* Ga<sub>6</sub>As<sub>5</sub>Sb (space group P1, No. 1), Sb<sub>As</sub> (q = 0) center (site 3 of 5), 24-atom simulation cell, with respect to the elemental phases: DFT-r2SCAN E<sub>f</sub> 0.61 eV
* NbMo<sub>2</sub>CN<sub>2</sub> (space group P3m1, No. 156), (11-20) face, slab thickness = 7.3 Å: DFT-r2SCAN (remark: doubtful: it includes the strain energy of another functional's geometry) surface energy σ 2.80 J/m²
* W<sub>2</sub>S<sub>3</sub>Se (space group Pmn2<sub>1</sub>, No. 31), 2D sheet, 2-layer: PET-OMat-S+D3(BJ) (machine-learned potential) cleavage energy 0.56 J/m²
* TlGaSSe (space group P-6m2, No. 187): r2SCAN+rVV10 calculated largest spacing between adjacent energy levels near the Fermi level 0.728 eV, calculated energy separation between the highest filled and lowest empty states 0.728 eV
* rutile-type ZrO<sub>2</sub>: DFT-PBEsol calculated largest spacing between adjacent energy levels near the Fermi level 3.573 eV, calculated energy separation between the highest filled and lowest empty states 3.573 eV; vs experiment: ZrO2 (phase not stated): band gap 5.8 eV (indirect)
* GaScAl<sub>2</sub>B<sub>2</sub>N<sub>6</sub> (space group Cm, No. 8): PET-OMAD-S (machine-learned potential) V/N 10.3 Å³/atom
* Cd<sub>4</sub>SSe<sub>2</sub>Te (space group Pm, No. 6), Cd<sub>i</sub> (q = 0) center, biaxially strained by -1% in the (001) plane (ordered-cell indices), supercell of 32 atoms: DFT-PBEsol calculated largest spacing between adjacent energy levels near the Fermi level 0.245 eV, calculated energy separation between the highest filled and lowest empty states 0.245 eV
* SnSi<sub>3</sub>Ge<sub>4</sub> (space group I-42m, No. 121), Ge<sub>i</sub> (q = 0) center, 32-atom simulation cell, with respect to the elemental phases: DFT-r2SCAN E<sub>f</sub> 4.14 eV
* GeSi<sub>15</sub> (space group Amm2, No. 38), In<sub>Si</sub> center (site 4 of 8), substitution level 1/30: DFT-PBEsol a 7.727 Å, cell length b 7.735 Å, c lattice constant 11.01 Å, mean distance between the dopant and its 4 nearest neighbours 2.526 Å, volumetric strain based on volume per atom 1.724 %
* TiGeSi (space group Fdd2, No. 43), (110) face, slab thickness = 4.2 Å: PET-OMAD-S (machine-learned potential) surface energy σ 1.47 J/m²
* VNb<sub>2</sub>CN<sub>2</sub> (space group P-6m2, No. 187), Bi<sub>V</sub> center, substitution level 1/4: DFT-r2SCAN a 2.991 Å, c lattice constant 8.489 Å, mean distance between the dopant and its 6 nearest neighbours 2.371 Å, volumetric strain based on volume per atom 6.024 %
* BC<sub>17</sub>, 2D sheet: DFT-PBE (remark: doubtful: the moment doesn't fit the electron count, so bands are partly filled on this k-mesh) highest spin magnetic moment among all atomic sites 0.050 μB
* Co<sub>9</sub>S<sub>8</sub> (space group I4/mmm, No. 139): DFT-PBE average DOS within approximately ±0.4 eV of the Fermi level 0.449 states/eV per atom
* Pb3CdSn2Se6 (space group Cmmm): DFT-PBEsol volumetric mass density 7.464 g/cc, nearest-neighbor distance averaged over all atoms 2.905 Å, a 6.006 Å, cell length b 17.84 Å, c lattice constant 6.002 Å, average bond length from Se to its 6 closest atoms 2.994 Å
* WMoN2 (space group P3m1), (11-20) surface, 4.4 Å film: DFT-PBEsol (remark: doubtful: it includes the strain energy of another functional's geometry) surface energy σ 1.66 J/m²
* PdNi (space group R-3m, No. 166), (11-20) face, slab thickness = 8.1 Å: EAM (force field) surface energy σ 1.76 J/m²
* MoGeSi (space group I4mm, No. 107), (100) face, slab thickness = 11.4 Å: PW91 (remark: doubtful: it includes the strain energy of another functional's geometry) surface energy σ 2.20 J/m²
* WTi₃CN (space group Imm2, #44), neutral C self-interstitial, 30-atom cell, from the pure elements: r2SCAN+SOC (remark: doubtful: it includes the strain energy of another functional's geometry) E<sub>f</sub> -1.78 eV
* WMoSi2 (space group P-3m1), (10-10) surface, 5.4 Å film: DFT-PBEsol surface energy σ 2.31 J/m²
* NiAl<sub>6</sub> (space group R-3m, No. 166), (11-20) face, slab thickness = 7.0 Å: DFT (LDA) (remark: doubtful: it includes the strain energy of another functional's geometry) surface energy σ 1.31 J/m²
* AlInB<sub>3</sub>N<sub>5</sub> (space group Cm, No. 8): DFT-PBEsol compression modulus 262 GPa
* GeSi<sub>2</sub>C<sub>2</sub>Sn (space group P3m1, No. 156), H<sub>i</sub> (q = 0) center, 24-atom simulation cell, with respect to the elemental phases: DFT-PBEsol (remark: doubtful) E<sub>f</sub> 0.35 eV
* ZrGeO4 (space group Cmmm): DFT-PBEsol Voigt–Reuss–Hill shear modulus 107.6 GPa, Young's modulus E in the Hill approximation 277.1 GPa
* WSi2, (001) film, about 8 Å thick: DFT-r2SCAN average DOS within approximately ±0.2 eV of the Fermi level 0.458 states/eV per atom